Calculations on C13H13AgN4O4S [P-1] with r2SCAN+rVV10 yield a mean Bader effective charge Q_B of Ag of 0.61 e, a mean Bader effective charge Q_B of C of 0.27 e, a mean Bader effective charge Q_B of O of -0.75 e, a mean Bader effective charge Q_B of N of -0.77 e, a mean Bader effective charge Q_B of H of 0.14 e and a mean Bader effective charge Q_B of S of 0.08 e.
Calculations on C9H11Cl2NO2 [C2/m] with r2SCAN+rVV10 yield an elastic shear modulus of 6.2 GPa, an E-modulus of 15.8 GPa, a Poisson's ratio ν of 0.28, a ρ of 1.69 g/cc, a bulk modulus −V(∂P/∂V) of 10.8 GPa and an A^U of 3.7.
Calculations on WTi3B4 [Pm] with r2SCAN yield a D(E_F) with spin-orbit interaction of 0.38 per eV per atom and a cohesive energy per atom with spin-orbit coupling (SOC) of 6.66 eV/atom.
With HSE06, we obtain for Cd2P2O7·2H2O [P-1] a calculated smallest direct gap of 5.36 eV and a calculated band gap including spin-orbit coupling of 5.29 eV.